Calculated properties

## clean Si-Co-Si trilayer-terminated CoSi₂(111), C atom (bonded to H and 2 C; one of 2 alike) of intact adsorbed thiophene, adsorbed at an areal density of 0.91/nm²
PBEsol ΔSCF on r2SCAN+rVV10 geometries results
remark: not checked against measurements
core-level C 1s binding-energy shift (relative to C bonded to H and 2 C in gaseous thiophene, after adding the adsorbate-free surface's work function): -0.99 eV

## bare monoclinic HfO2(-111), C atom (bonded to O and 2 C) of intact adsorbed hexafluoroacetylacetone (enol), coverage 0.76 per nm²
HSE06 ΔSCF on r2SCAN+rVV10 geometries results
remark: not checked against measurements; at best metastable, as a reacted form is lower
BE(C 1s) minus that of C bonded to O and 2 C in H(hfac) gas with non-H neighbors at 1.23, 1.43 and 1.54 Å: -2.33 eV

## Ru(0001)-p(2×2)-O (θ = 1/4, hcp sites), C atom (bonded to 2 H, N and C; C-N 1.41 Å, C-C 1.51 Å) of intact adsorbed NEt3, adsorbed at an areal density of 0.99/nm²
PBEsol ΔSCF on r2SCAN+rVV10 geometries results
remark: not checked against measurements
core-level C 1s binding-energy shift (relative to C bonded to 2 H, N and C in gaseous NEt3, after adding the adsorbate-free surface's work function): -0.65 eV

## hydroxyl-terminated α-Al₂O₃(0001) at a bridging OH coverage of 15.3 nm⁻², C atom (in C4H12NSi; bonded to 3 H and C; one of 2 alike) of the adsorbed product of the step O-H* + SiH2(NEt2)2 → O-SiH2(NEt2)* + HNEt2, adsorbed at an areal density of 0.73/nm²
r2SCAN ΔSCF on r2SCAN+rVV10 geometries results
remark: not checked against measurements; the product may have lower forms
core-level C 1s binding-energy shift (relative to C bonded to 3 H and C in gaseous SiH2(NEt2)2): -0.82 eV
initial-state part of the C 1s shift (relative to C bonded to 3 H and C in gaseous SiH2(NEt2)2): -0.13 eV
final-state (screening) part of the C 1s shift (relative to C bonded to 3 H and C in gaseous SiH2(NEt2)2): -0.69 eV

## clean TiN(100) surface, C atom (bonded to 3 H and C) of intact adsorbed BuSH, adsorbed at an areal density of 0.86/nm²
r2SCAN ΔSCF on r2SCAN+rVV10 geometries results
remark: not checked against measurements; the hole is probably overscreened in this small cell
core-level C 1s binding-energy shift (relative to C bonded to 3 H and C in gaseous BuSH, after adding the adsorbate-free surface's work function): -1.64 eV
final-state (screening) part of the C 1s shift (relative to C bonded to 3 H and C in gaseous BuSH, after adding the adsorbate-free surface's work function): -1.98 eV

## bare Si(100) p(2×2) surface with tilted dimers, C atom (in CH3; bonded to 3 H, and to Si of the surface) of reacted AlMeCl2 (split into AlCl2 (on Si) and CH3 (on Si)), adsorbed at an areal density of 0.85/nm²
PBEsol ΔSCF on r2SCAN+rVV10 geometries results
remark: not checked against measurements; other products may be lower
core-level C 1s binding-energy shift (relative to C bonded to 3 H and Al in gaseous AlMeCl2): -1.62 eV

## am-InGaZnO₄ with a surface OH concentration of 6.9 per nm², C atom (bonded to 3 H and N; C-N 1.47 Å; one of 5 alike) of intact adsorbed ZrCp(NMe2)3, adsorbed at an areal density of 0.86/nm²
PBEsol ΔSCF on r2SCAN+rVV10 geometries results
remark: not checked against measurements; one small patch, and a learned potential made the glass; the surface is metastable, as it has a lower form; at best metastable, as a reacted form is lower
C 1s binding energy shift with respect to C bound to 3 H and one N in gas-phase CpZr(NMe2)3: -0.50 eV

## Si0.5Ge0.5(100)-(2×1), with one H on each dimer atom, C atom (in C2H2F3O2; bonded to 3 F and C) of reacted CF3COOH (turned into C2H2F3O2 (with H from the slab, on Si)), coverage 0.82 per nm²
PBEsol ΔSCF on r2SCAN+rVV10 geometries results
remark: not checked against measurements; one random arrangement of the alloy; other products may be lower
C 1s binding energy minus that of C bonded to 3 F and C in gaseous CF₃COOH: -2.07 eV